DFT results

When Mn5FeGe3 (P63/mcm) is calculated with HSE06, the density of states within about 0.4 eV of the Fermi level is 0.388 states/eV per atom, the spin polarisation near the Fermi level is -29.75 % and the largest spin moment on one atom is 3.838 μB.
We ran WC on MnCoCaGe2 (I-4m2, no. 119) (remark: doubtful: it includes the strain energy of another functional's geometry) and found that its formation energy is -0.4 eV/atom.
We ran MACE-MPA-0 (machine-learned potential) on AgLiCs2Br2Cl2 (Pmm2, no. 25) and found that its highest zone-centre vibration of the computed cell is 309.3 cm⁻¹.
We ran PET-OMAD-S (machine-learned potential) on Pt4RuW5 (P4/mmm, no. 123) (remark: without LO-TO splitting) and found that its highest zone-center phonon is 214 cm-1.
We ran MVS on Pt2FeV (Pmmn, no. 59) (remark: doubtful) and found that its magnetic moment is 0.4 μB/atom.
When MoTa2Si2 (P4/mbm, no. 127) is calculated with N12 (remark: doubtful: it includes the strain energy of another functional's geometry), the formation energy is -0.7 eV/atom.
We ran PBEsol on a neutral As vacancy in ordered In0.5Al0.5As0.5Sb0.5 (P-4m2, no. 115) (32-atom cell, chemical potentials of the pure elements) and found that its formation energy is 2.6 eV.
We ran LDA on a (010) thin film of calcium zirconium trioxide (~10 Å thick, indexed on the ordered crystal's axes) and found that its ionization potential is 3.5 eV.
When a neutral Ge vacancy in V6AlGe (Pm-3) (32-atom cell, from the pure elements) is calculated with PBEsol, the formation energy is 4.7 eV.
When Pd3PtP (C2/m, no. 12) is calculated with r2SCAN+SOC, the density of states within about 0.4 eV of the Fermi level is 0.448 states/eV per atom.
We ran PBEsol on AlTaN2 (P3m1, no. 156) and found that its density of states within about 0.2 eV of the Fermi level is 0.501 states/eV per atom, its mean Fermi velocity is 3.161 10⁵ m/s, its shear modulus (Hill average) is 73.44 GPa, its Young's modulus (Hill average) is 197.7 GPa, its elastic constant C11 is 322.5 GPa and its elastic constant C12 is 121.0 GPa.
We ran r2SCAN+rVV10 on a Fe dopant on a Sc site (site 2 of 2) in ZrPbSc2O6 (R3, no. 146) (on 1 of 8 sublattice sites) and found that its calculated widest gap near the Fermi level is 1.766 eV and its calculated gap between filled and empty levels is 1.766 eV.
We ran PBEsol on a neutral Si vacancy (next to 1 Si and 3 Sn) in ordered Sn0.4375Ge0.3125Si0.25 (P1, no. 1) (32-atom host supercell) and found that its mean outward shift of the defect site's first shell of neighbours is -0.404 Å and its largest shift of a host atom is 1.099 Å.
When the (110) surface of Co4PtAl5 (P4/mmm) (7.9 Å film) is calculated with PET-OMat-S (machine-learned potential), the surface energy is 1.9 J/m2.
When Ba2Bi (I4/mmm) is calculated with PBEsol, the volume is 43 Å³/atom.
We ran r2SCAN on Se substituting for S in KNa2PO3S (Cm) (1 in 4) and found that its substitution energy is 0.4 eV.
We ran GW (G0W0 from r2SCAN) on the (001) surface of rock-salt potassium bromide (19.7 Å thick film) (remark: doubtful) and found that its share of 589 nm light that the free film absorbs is 0.000 % and its share of 193 nm light that the free film absorbs is 0.000 %.
When a neutral Pb-on-I antisite (next to 1 Mn and 2 Pb) in PbMn2I6 (C2/m) (36-atom cell) is calculated with BEEF-vdW, the net spin moment of the cell is 39 μB and the largest spin moment on one atom is 4.400 μB.
When ordered KTa0.5Nb0.5O3 (Cm, no. 8) is calculated with r2SCAN, the calculated widest gap near the Fermi level is 2.615 eV and the calculated gap between filled and empty levels is 2.615 eV. Experiment gives KTa0.5Nb0.5O3 (alloy) a band gap of 3.6 eV.
When the (100) surface of plutonium(III) oxybromide (P4/nmm, no. 129) (10.1 Å thick film) is calculated with r2SCAN, the electron affinity is 2.8 eV.
We ran PBEsol on the (100) surface of CuRhZrSi2 (I-4m2, no. 119) (3.7 Å thick film) and found that its density of states within about 0.2 eV of the Fermi level is 0.748 states/eV per atom.
We ran HSE06 on the (11-20) surface of Sc2ZrN2 (R-3m) (6.4 Å film) and found that its calculated band gap is 0.0 eV.
We ran PBEsol on the (001) surface of Sc5Sb4S (I4/mmm, no. 139) (14.2 Å thick film) and found that its surface energy is 0.7 J/m2.
We ran PBEsol on WMoV9 (Cm, no. 8) and found that its volume is 13 Å³/atom.
We ran r2SCAN on AlTlPo2 (I4/mcm, no. 140) and found that its volume is 34 Å³/atom.
We ran r2SCAN on Cl substituting for C in Ti2GaC MAX phase (P63/mmc) (1 in 8) and found that its density of states within about 0.4 eV of the Fermi level is 0.413 states/eV per atom.
When Nb3HfO8 (R-3m, no. 166) is calculated with PBEsol+DMFT, the largest lasting moment of a d shell in the paramagnet is 0.683 μB and the largest instantaneous moment of a d shell is 1.536 μB.
When a neutral Hf vacancy in Mn3Hf2Ge (R-3m, no. 166) (24-atom host supercell) is calculated with PBEsol, the mean outward shift of the defect site's first shell of neighbours is -0.026 Å and the largest shift of a host atom is 0.220 Å.
When Ba4PdSeI2 (P2/m) is calculated with HSE06, the density of states within about 0.4 eV of the Fermi level is 0.590 states/eV per atom.
We ran LDA on Co5CuAl6 (Cmmm) and found that its density of states within about 0.4 eV of the Fermi level is 0.566 states/eV per atom and its largest spin moment on one atom is 0.001 μB.
We ran PBEsol on the (100) surface of Mn2ErGe2 (I4/mmm, no. 139) (5.8 Å thick film) and found that its work function is 3.9 eV.
When the (10-10) surface of SnPd2Y (P6_3/mmc, no. 194) (11.8 Å thick film) is calculated with HSE06 (remark: doubtful: it includes the strain energy of another functional's geometry), the surface energy is 1.5 J/m2.